Computed values

## the gas-phase dissociation GeMe(OH)2 → GeMe(OH) + OH
B2GP-PLYP-D3(BJ)//ωB97X-D3(BJ) results
remark: not checked against measurements
bond dissociation energy at 0 K: 2.75 eV

## gas-phase dissociation Ir(EtCp)(cod) → Ir(EtCp) + cod, cod: 1,5-cyclooctadiene
ωB97M-V//ωB97X-D3(BJ) results
remark: not checked against measurements
bond dissociation energy at 0 K: 5.20 eV